Simulation summary

triclinic PdNi2Ge2 (P1)
functional: HSE06
density of states within about 0.4 eV of the Fermi level: 0.280 states/eV per atom